{"compound": "Cu₂O", "space_group": "Pn3̄m", "system": "copper divacancy (V_Cu–V_Cu), lowest formation energy configuration for each q", "method": "HSE06 hybrid DFT", "remark": "the supercell may bias an open shell's anisotropy; not checked against measurements", "formation energy relative to the unstrained crystal at -1.5% hydrostatic volume strain, defect charge 0 [meV]": -176, "formation energy relative to the unstrained crystal at +1.5% hydrostatic volume strain, defect charge 0 [meV]": 114, "E_f(ε) − E_f(0) for charge state q = 0, biaxial strain ε = -2% in the (001) plane, most favorable orientation [meV]": -97, "E_f(ε) − E_f(0) for charge state q = 0, biaxial strain ε = +2% in the (001) plane, most favorable orientation [meV]": 24, "change in defect formation energy at -1% strain under uniaxial stress along [110] for charge state 0, most favorable orientation [meV]": -29, "change in defect formation energy at +1% strain under uniaxial stress along [110] for charge state 0, most favorable orientation [meV]": 0}
{"compound": "α-Al₂O₃", "system": "complex of a missing Al atom and substitutional F on the O site (V_Al–F_O), lowest formation energy configuration for each q", "method": "HSE06 hybrid DFT", "remark": "the supercell may bias an open shell's anisotropy; not checked against measurements", "formation energy relative to the unstrained crystal at -1.5% hydrostatic volume strain, defect charge 0 [meV]": 89, "formation energy relative to the unstrained crystal at +1.5% hydrostatic volume strain, defect charge 0 [meV]": -102, "change in defect formation energy at -2% biaxial strain in the (001) plane for charge state 0 [meV]": 59, "change in defect formation energy at +2% biaxial strain in the (001) plane for charge state 0 [meV]": -201, "change in defect formation energy at -1% strain under uniaxial stress along [100] for charge state 0, most favorable orientation [meV]": -1, "change in defect formation energy at +1% strain under uniaxial stress along [100] for charge state 0, most favorable orientation [meV]": -46}
{"compound": "rutile GeO₂", "system": "substitutional As on the Ge site (As_Ge), lowest formation energy configuration for each q", "method": "HSE06 hybrid DFT", "remark": "not checked against measurements", "ΔE_form at ε_vol = -1.5% (hydrostatic), q = +1, EF at VBM [meV]": -18, "ΔE_form at ε_vol = +1.5% (hydrostatic), q = +1, EF at VBM [meV]": 14, "strain-induced shift in formation energy under -2% in-plane biaxial strain on (001), q = +1, EF = E_VBM [meV]": -30, "strain-induced shift in formation energy under +2% in-plane biaxial strain on (001), q = +1, EF = E_VBM [meV]": -29, "strain-induced shift in formation energy for charge state q = +1 with EF at the valence band maximum, uniaxial stress along [100], ε = -1% [meV]": -7, "strain-induced shift in formation energy for charge state q = +1 with EF at the valence band maximum, uniaxial stress along [100], ε = +1% [meV]": -6}
{"compound": "InGaZnO4", "space_group": "P2/m", "system": "W on In's site next to a vacancy of Ga, with its cations ordered, in its lowest form at each charge", "method": "HSE06 hybrid DFT", "remark": "the supercell may bias an open shell's anisotropy; not checked against measurements", "ΔE_form at ε_vol = -1.5% (hydrostatic), q = +1, EF at VBM [meV]": 44, "ΔE_form at ε_vol = +1.5% (hydrostatic), q = +1, EF at VBM [meV]": -106, "strain-induced shift in formation energy under +2% in-plane biaxial strain on (001), q = +1, EF = E_VBM [meV]": 7, "strain-induced shift in formation energy for charge state q = +1 with EF at the valence band maximum, uniaxial stress along [100], ε = -1% [meV]": -18, "strain-induced shift in formation energy for charge state q = +1 with EF at the valence band maximum, uniaxial stress along [100], ε = +1% [meV]": 8}
{"compound": "α-quartz SiO₂", "system": "interstitial Pt (Ptᵢ), lowest formation energy configuration for each q", "method": "HSE06 hybrid DFT", "remark": "the supercell may bias an open shell's anisotropy; not checked against measurements", "ΔE_form at ε_vol = -1.5% (hydrostatic), q = +1, EF at VBM [meV]": 53, "ΔE_form at ε_vol = +1.5% (hydrostatic), q = +1, EF at VBM [meV]": -48, "strain-induced shift in formation energy under -2% in-plane biaxial strain on (001), q = +1, EF = E_VBM [meV]": 149, "E_form(ε = -1%) − E_form(ε = 0), uniaxial σ ∥ [100], q = +1, EF = EV, lowest-energy orientation [meV]": 13, "E_form(ε = +1%) − E_form(ε = 0), uniaxial σ ∥ [100], q = +1, EF = EV, lowest-energy orientation [meV]": -37}
{"compound": "diamond cubic Si", "space_group": "Fd-3m", "system": "Sb on Si's site next to interstitial H, in its lowest form at each charge", "method": "HSE06 hybrid DFT", "remark": "the pair may not be bound", "ΔE_form at ε_vol = -1.5% (hydrostatic), q = +2, EF at VBM [meV]": 195, "ΔE_form at ε_vol = +1.5% (hydrostatic), q = +2, EF at VBM [meV]": -190, "E_form(ε = +1%) − E_form(ε = 0), uniaxial σ ∥ [110], q = +2, EF = EV, lowest-energy orientation [meV]": -14}
{"compound": "β-Ga₂O₃", "system": "substitutional Ca on the Ga site (Ca_Ga), lowest formation energy configuration for each q", "method": "HSE06 hybrid DFT", "remark": "the supercell may bias an open shell's anisotropy; not checked against measurements", "ΔE_form at ε_vol = -1.5% (hydrostatic), q = +1, EF at VBM [meV]": 203, "ΔE_form at ε_vol = +1.5% (hydrostatic), q = +1, EF at VBM [meV]": -236, "strain-induced shift in formation energy under +2% in-plane biaxial strain on (001), q = +1, EF = E_VBM [meV]": -554, "strain-induced shift in formation energy for charge state q = +1 with EF at the valence band maximum, uniaxial stress along [100], ε = -1% [meV]": 87, "strain-induced shift in formation energy for charge state q = +1 with EF at the valence band maximum, uniaxial stress along [100], ε = +1% [meV]": -91}
{"compound": "HfZrO₄", "space_group": "Pc", "system": "substitutional C on the O site (C_O), ordered alloy, lowest-energy configuration for each charge state", "method": "HSE06 hybrid DFT", "remark": "not checked against measurements", "ΔE_form at ε_vol = -1.5% (hydrostatic), q = -2, EF at VBM [meV]": 174, "ΔE_form at ε_vol = +1.5% (hydrostatic), q = -2, EF at VBM [meV]": -157, "strain-induced shift in formation energy under -2% in-plane biaxial strain on (001), q = -2, EF = E_VBM [meV]": 233, "strain-induced shift in formation energy under +2% in-plane biaxial strain on (001), q = -2, EF = E_VBM [meV]": -199, "strain-induced shift in formation energy for charge state q = -2 with EF at the valence band maximum, uniaxial stress along [100], ε = -1% [meV]": -16, "strain-induced shift in formation energy for charge state q = -2 with EF at the valence band maximum, uniaxial stress along [100], ε = +1% [meV]": 17}
{"compound": "c-In₂O₃", "system": "substitutional Mg on the In site (Mg_In), lowest formation energy configuration for each q", "method": "HSE06 hybrid DFT", "remark": "not checked against measurements", "ΔE_form at ε_vol = -1.5% (hydrostatic), q = -1, EF at VBM [meV]": -64, "ΔE_form at ε_vol = +1.5% (hydrostatic), q = -1, EF at VBM [meV]": 55, "change in defect formation energy at -2% biaxial strain in the (001) plane, most favorable orientation, charge state -1, Fermi level at the VBM [meV]": -129, "change in defect formation energy at +2% biaxial strain in the (001) plane, most favorable orientation, charge state -1, Fermi level at the VBM [meV]": 36, "E_form(ε = -1%) − E_form(ε = 0), uniaxial σ ∥ [110], q = -1, EF = EV, lowest-energy orientation [meV]": -23, "E_form(ε = +1%) − E_form(ε = 0), uniaxial σ ∥ [110], q = -1, EF = EV, lowest-energy orientation [meV]": 7}
{"compound": "4H-SiC", "system": "complex of substitutional B on the C site and substitutional B on the C site (B_C–B_C), lowest formation energy configuration for each q", "method": "HSE06 hybrid DFT", "remark": "not checked against measurements", "formation energy relative to the unstrained crystal at -1.5% hydrostatic volume strain, defect charge 0 [meV]": 185, "formation energy relative to the unstrained crystal at +1.5% hydrostatic volume strain, defect charge 0 [meV]": -186, "change in defect formation energy at -2% biaxial strain in the (001) plane for charge state 0 [meV]": 176, "change in defect formation energy at +2% biaxial strain in the (001) plane for charge state 0 [meV]": -254, "change in defect formation energy at -1% strain under uniaxial stress along [100] for charge state 0, most favorable orientation [meV]": -145, "change in defect formation energy at +1% strain under uniaxial stress along [100] for charge state 0, most favorable orientation [meV]": -133}
{"compound": "AlN", "system": "substitutional Sr on the Al site (Sr_Al), lowest formation energy configuration for each q", "method": "HSE06 hybrid DFT", "remark": "not checked against measurements", "formation energy relative to the unstrained crystal at -1.5% hydrostatic volume strain, defect charge 0 [meV]": 322, "formation energy relative to the unstrained crystal at +1.5% hydrostatic volume strain, defect charge 0 [meV]": -317, "change in defect formation energy at -2% biaxial strain in the (001) plane for charge state 0 [meV]": 661, "change in defect formation energy at +2% biaxial strain in the (001) plane for charge state 0 [meV]": -698, "change in defect formation energy at -1% strain under uniaxial stress along [100] for charge state 0, most favorable orientation [meV]": 104, "change in defect formation energy at +1% strain under uniaxial stress along [100] for charge state 0, most favorable orientation [meV]": -133}
{"compound": "Mo", "system": "substitutional Nb atom (Nb_Mo)", "method": "DFT (PBEsol)", "remark": "this method missed its lab check", "ΔE^f (hydrostatic, ΔV/V0 = -1.5%) [meV]": 50, "ΔE^f (hydrostatic, ΔV/V0 = +1.5%) [meV]": -50, "ΔEf at -2% biaxial strain in the (110) plane [meV]": 74, "ΔEf at +2% biaxial strain in the (110) plane [meV]": -70, "change in defect formation energy at -1% strain under uniaxial stress along [100] [meV]": 17, "change in defect formation energy at +1% strain under uniaxial stress along [100] [meV]": -16}
{"compound": "cubic Y₂O₃", "space_group": "Ia3̄", "system": "substitutional Zn on the Y site (Zn_Y), lowest formation energy configuration for each q", "method": "HSE06 hybrid DFT", "remark": "not checked against measurements", "ΔE_form at ε_vol = -1.5% (hydrostatic), q = -1, EF at VBM [meV]": -75, "change in defect formation energy at -2% biaxial strain in the (001) plane, most favorable orientation, charge state -1, Fermi level at the VBM [meV]": -160, "E_form(ε = -1%) − E_form(ε = 0), uniaxial σ ∥ [110], q = -1, EF = EV, lowest-energy orientation [meV]": -46, "E_form(ε = +1%) − E_form(ε = 0), uniaxial σ ∥ [110], q = -1, EF = EV, lowest-energy orientation [meV]": -9}
{"compound": "monoclinic HfO₂", "system": "complex of a missing O atom and substitutional C on the O site (V_O–C_O), lowest formation energy configuration for each q", "method": "HSE06 hybrid DFT", "remark": "the supercell may bias an open shell's anisotropy; not checked against measurements", "ΔE_form at ε_vol = -1.5% (hydrostatic), q = -1, EF at VBM [meV]": 109, "ΔE_form at ε_vol = +1.5% (hydrostatic), q = -1, EF at VBM [meV]": -80, "strain-induced shift in formation energy under -2% in-plane biaxial strain on (001), q = -1, EF = E_VBM [meV]": 168, "strain-induced shift in formation energy under +2% in-plane biaxial strain on (001), q = -1, EF = E_VBM [meV]": -161, "strain-induced shift in formation energy for charge state q = -1 with EF at the valence band maximum, uniaxial stress along [100], ε = -1% [meV]": 70, "strain-induced shift in formation energy for charge state q = -1 with EF at the valence band maximum, uniaxial stress along [100], ε = +1% [meV]": -67}
{"compound": "zinc-blende BN", "system": "substitutional Sc on the B site (Sc_B), lowest formation energy configuration for each q", "method": "HSE06 hybrid DFT", "remark": "not checked against measurements", "formation energy relative to the unstrained crystal at -1.5% hydrostatic volume strain, defect charge 0 [meV]": 515, "formation energy relative to the unstrained crystal at +1.5% hydrostatic volume strain, defect charge 0 [meV]": -503, "change in defect formation energy at -2% biaxial strain in the (001) plane for charge state 0 [meV]": 1047, "change in defect formation energy at +2% biaxial strain in the (001) plane for charge state 0 [meV]": -1065, "formation energy relative to the unstrained crystal at -1% strain under [110] uniaxial stress, defect charge 0 [meV]": 257, "formation energy relative to the unstrained crystal at +1% strain under [110] uniaxial stress, defect charge 0 [meV]": -276}
{"compound": "GaN", "system": "complex of a missing N atom and substitutional Li on the Ga site (V_N–Li_Ga), lowest formation energy configuration for each q", "method": "HSE06 hybrid DFT", "remark": "not checked against measurements", "ΔE_form at ε_vol = -1.5% (hydrostatic), q = +1, EF at VBM [meV]": 150, "ΔE_form at ε_vol = +1.5% (hydrostatic), q = +1, EF at VBM [meV]": -160, "strain-induced shift in formation energy under -2% in-plane biaxial strain on (001), q = +1, EF = E_VBM [meV]": 329, "strain-induced shift in formation energy under +2% in-plane biaxial strain on (001), q = +1, EF = E_VBM [meV]": -324, "E_form(ε = -1%) − E_form(ε = 0), uniaxial σ ∥ [100], q = +1, EF = EV, lowest-energy orientation [meV]": 95, "E_form(ε = +1%) − E_form(ε = 0), uniaxial σ ∥ [100], q = +1, EF = EV, lowest-energy orientation [meV]": -50}